At the r2SCAN+rVV10 level, Sn3SeS2 in C2/c, no. 15 shows a N_5s(E_F) of Sn in states/(eV·Sn atom) of 0.001, a N_5p(E_F) of Sn in states/(eV·Sn atom) of 0.002, a N_4p(E_F) of Se in states/(eV·Se atom) of 0.001 and a N_3p(E_F) of S in states/(eV·S atom) of 0.001.
At the r²SCAN level, LaNi2Sb2 in P4/nmm shows a N_5d(E_F) of La in states/(eV·La atom) of 0.39, a N_4f(E_F) of La in states/(eV·La atom) of 0.084, a N_3d(E_F) of Ni in states/(eV·Ni atom) of 0.50, a N_5s(E_F) of Sb in states/(eV·Sb atom) of 0.030 and a N_5p(E_F) of Sb in states/(eV·Sb atom) of 0.26.
According to r²SCAN, In13Ag9Sr4 in P-6m2, no. 187 has a N_4d(E_F) of Sr in states/(eV·Sr atom) of 0.49, a N_4d(E_F) of Ag in states/(eV·Ag atom) of 0.062, a N_5s(E_F) of In in states/(eV·In atom) of 0.077 and a N_5p(E_F) of In in states/(eV·In atom) of 0.49.
According to r²SCAN, Rh3CoSb4 in Pm, no. 6 has a N_3d(E_F) of Co in states/(eV·Co atom) of 0.62, a N_4d(E_F) of Rh in states/(eV·Rh atom) of 0.40, a N_5s(E_F) of Sb in states/(eV·Sb atom) of 0.036 and a N_5p(E_F) of Sb in states/(eV·Sb atom) of 0.26.
At the r²SCAN level, MnCr7 in R-3m, no. 166 shows a N_3d(E_F) of Cr in states/(eV·Cr atom) of 0.25 and a N_3d(E_F) of Mn in states/(eV·Mn atom) of 0.39.
At the r²SCAN level, MnHf2Si2 in P4/mbm, no. 127 shows a N_5d(E_F) of Hf in states/(eV·Hf atom) of 0.54, a N_3d(E_F) of Mn in states/(eV·Mn atom) of 0.68 and a N_3p(E_F) of Si in states/(eV·Si atom) of 0.084.
According to r²SCAN, Ba2Ga5Al3 in Ibam has a N_5d(E_F) of Ba in states/(eV·Ba atom) of 0.18, a N_4s(E_F) of Ga in states/(eV·Ga atom) of 0.049, a N_4p(E_F) of Ga in states/(eV·Ga atom) of 0.19 and a N_3p(E_F) of Al in states/(eV·Al atom) of 0.19.
At the r²SCAN level, Sc2CoNiGa4 in Amm2 shows a N_3d(E_F) of Sc in states/(eV·Sc atom) of 0.81, a N_3d(E_F) of Co in states/(eV·Co atom) of 1.06, a N_3d(E_F) of Ni in states/(eV·Ni atom) of 0.40, a N_4s(E_F) of Ga in states/(eV·Ga atom) of 0.030 and a N_4p(E_F) of Ga in states/(eV·Ga atom) of 0.31.
According to r²SCAN, InCu5Ca12 in Immm, no. 71 has a N_3d(E_F) of Ca in states/(eV·Ca atom) of 0.58, a N_3d(E_F) of Cu in states/(eV·Cu atom) of 0.044, a N_5s(E_F) of In in states/(eV·In atom) of 0.004 and a N_5p(E_F) of In in states/(eV·In atom) of 1.04.
At the r²SCAN level, AuPdFe in Cmcm, no. 63 shows a N_3d(E_F) of Fe in states/(eV·Fe atom) of 1.10, a N_4d(E_F) of Pd in states/(eV·Pd atom) of 0.30 and a N_5d(E_F) of Au in states/(eV·Au atom) of 0.16.
According to r²SCAN, Cr4UC4 in I4/m, no. 87 has a N_6d(E_F) of U in states/(eV·U atom) of 0.13, a N_5f(E_F) of U in states/(eV·U atom) of 0.98, a N_3d(E_F) of Cr in states/(eV·Cr atom) of 0.49 and a N_2p(E_F) of C in states/(eV·C atom) of 0.050.
According to r²SCAN, rhombohedral Ni3Se2 in R32 has a N_3d(E_F) of Ni in states/(eV·Ni atom) of 0.52 and a N_4p(E_F) of Se in states/(eV·Se atom) of 0.23.
At the r2SCAN+rVV10 level, Hf4InS8 in R-3m, no. 166 shows a N_5s(E_F) of In in states/(eV·In atom) of 0.054, a N_5p(E_F) of In in states/(eV·In atom) of 0.052, a N_5d(E_F) of Hf in states/(eV·Hf atom) of 0.71 and a N_3p(E_F) of S in states/(eV·S atom) of 0.093.
At the r²SCAN level, ordered Ba0.5Ca0.5Ga2 in Immm, no. 71 shows a N_5d(E_F) of Ba in states/(eV·Ba atom) of 0.47, a N_3d(E_F) of Ca in states/(eV·Ca atom) of 0.33, a N_4s(E_F) of Ga in states/(eV·Ga atom) of 0.010 and a N_4p(E_F) of Ga in states/(eV·Ga atom) of 0.40.
According to r²SCAN, Co3LaSiB in P6/mmm, no. 191 has a N_5d(E_F) of La in states/(eV·La atom) of 0.28, a N_4f(E_F) of La in states/(eV·La atom) of 0.036, a N_3d(E_F) of Co in states/(eV·Co atom) of 0.34, a N_3p(E_F) of Si in states/(eV·Si atom) of 0.19 and a N_2p(E_F) of B in states/(eV·B atom) of 0.14.
According to r²SCAN, Ru2BaGe2B in P4/mmm, no. 123 has a N_5d(E_F) of Ba in states/(eV·Ba atom) of 0.18, a N_4d(E_F) of Ru in states/(eV·Ru atom) of 0.29, a N_4s(E_F) of Ge in states/(eV·Ge atom) of 0.059, a N_4p(E_F) of Ge in states/(eV·Ge atom) of 0.29 and a N_2p(E_F) of B in states/(eV·B atom) of 0.051.
At the r2SCAN+rVV10 level, GeIrSe4 in C2/m, no. 12 shows a N_4s(E_F) of Ge in states/(eV·Ge atom) of 0.016, a N_4p(E_F) of Ge in states/(eV·Ge atom) of 0.077, a N_5d(E_F) of Ir in states/(eV·Ir atom) of 1.11 and a N_4p(E_F) of Se in states/(eV·Se atom) of 0.84.
According to r²SCAN, FeRh4AgGa2 in P4/mmm has a N_3d(E_F) of Fe in states/(eV·Fe atom) of 0.25, a N_4d(E_F) of Rh in states/(eV·Rh atom) of 0.47, a N_4d(E_F) of Ag in states/(eV·Ag atom) of 0.16, a N_4s(E_F) of Ga in states/(eV·Ga atom) of 0.022 and a N_4p(E_F) of Ga in states/(eV·Ga atom) of 0.12.
At the r²SCAN level, ordered Ba0.5Ca0.5Si2 in Pbam, no. 55 shows a N_5d(E_F) of Ba in states/(eV·Ba atom) of 0.51, a N_3d(E_F) of Ca in states/(eV·Ca atom) of 0.47 and a N_3p(E_F) of Si in states/(eV·Si atom) of 0.29.
At the r²SCAN level, CdCu2Zr in Fm-3m, no. 225 shows a N_4d(E_F) of Zr in states/(eV·Zr atom) of 0.82, a N_3d(E_F) of Cu in states/(eV·Cu atom) of 0.088 and a N_4d(E_F) of Cd in states/(eV·Cd atom) of 0.013.
At the r2SCAN+rVV10 level, La4SiBiTe2 in P2/m, no. 10 shows a N_5d(E_F) of La in states/(eV·La atom) of 0.45, a N_4f(E_F) of La in states/(eV·La atom) of 0.063, a N_3p(E_F) of Si in states/(eV·Si atom) of 0.10, a N_6s(E_F) of Bi in states/(eV·Bi atom) of 0.001, a N_6p(E_F) of Bi in states/(eV·Bi atom) of 0.072 and a N_5s(E_F) of Te in states/(eV·Te atom) of 0.002.
At the r²SCAN level, Y3IrPt2In2Sn in Amm2 shows a N_5p(E_F) of Sn in states/(eV·Sn atom) of 0.53.
According to r²SCAN, Al9Mg2La in R-3m, no. 166 has a N_5d(E_F) of La in states/(eV·La atom) of 0.90, a N_4f(E_F) of La in states/(eV·La atom) of 0.14 and a N_3p(E_F) of Al in states/(eV·Al atom) of 0.32.
According to r²SCAN, GaY6S5 in C2/m, no. 12 has a N_4d(E_F) of Y in states/(eV·Y atom) of 0.51, a N_4s(E_F) of Ga in states/(eV·Ga atom) of 0.003, a N_4p(E_F) of Ga in states/(eV·Ga atom) of 0.25 and a N_3p(E_F) of S in states/(eV·S atom) of 0.063.
According to r²SCAN, Zn4PdRh3 in P4/mmm, no. 123 has a N_4d(E_F) of Rh in states/(eV·Rh atom) of 0.65, a N_4d(E_F) of Pd in states/(eV·Pd atom) of 0.14 and a N_3d(E_F) of Zn in states/(eV·Zn atom) of 0.016.
According to r²SCAN, GaNiFe in P3m1, no. 156 has a N_3d(E_F) of Fe in states/(eV·Fe atom) of 0.48, a N_3d(E_F) of Ni in states/(eV·Ni atom) of 0.62, a N_4s(E_F) of Ga in states/(eV·Ga atom) of 0.044 and a N_4p(E_F) of Ga in states/(eV·Ga atom) of 0.22.
According to r²SCAN, AgEu2Si3 in Fddd, no. 70 has a N_5d(E_F) of Eu in states/(eV·Eu atom) of 0.25, a N_4f(E_F) of Eu in states/(eV·Eu atom) of 0.99, a N_4d(E_F) of Ag in states/(eV·Ag atom) of 0.026 and a N_3p(E_F) of Si in states/(eV·Si atom) of 0.13.
At the r²SCAN level, LaCo4Al in Cmmm shows a N_5d(E_F) of La in states/(eV·La atom) of 0.47, a N_4f(E_F) of La in states/(eV·La atom) of 0.055, a N_3d(E_F) of Co in states/(eV·Co atom) of 0.45 and a N_3p(E_F) of Al in states/(eV·Al atom) of 0.35.
At the r²SCAN level, ZnAgLaGe2 in I-4m2, no. 119 shows a N_5d(E_F) of La in states/(eV·La atom) of 0.93, a N_4f(E_F) of La in states/(eV·La atom) of 0.18, a N_4d(E_F) of Ag in states/(eV·Ag atom) of 0.098, a N_3d(E_F) of Zn in states/(eV·Zn atom) of 0.013, a N_4s(E_F) of Ge in states/(eV·Ge atom) of 0.099 and a N_4p(E_F) of Ge in states/(eV·Ge atom) of 0.32.
At the r²SCAN level, CrCo2Te6 in R3, no. 146 shows a N_3d(E_F) of Co in states/(eV·Co atom) of 0.95, a N_3d(E_F) of Cr in states/(eV·Cr atom) of 0.36, a N_5s(E_F) of Te in states/(eV·Te atom) of 0.023 and a N_5p(E_F) of Te in states/(eV·Te atom) of 0.51.
According to r²SCAN, AcSrB12 in Fm-3m, no. 225 has a N_4d(E_F) of Sr in states/(eV·Sr atom) of 0.10, a N_6d(E_F) of Ac in states/(eV·Ac atom) of 0.25, a N_5f(E_F) of Ac in states/(eV·Ac atom) of 0.058 and a N_2p(E_F) of B in states/(eV·B atom) of 0.042.
At the r²SCAN level, Y3Ir2PtZn3 in P-62m shows a N_4d(E_F) of Y in states/(eV·Y atom) of 0.71, a N_5d(E_F) of Ir in states/(eV·Ir atom) of 0.39, a N_5d(E_F) of Pt in states/(eV·Pt atom) of 0.14 and a N_3d(E_F) of Zn in states/(eV·Zn atom) of 0.010.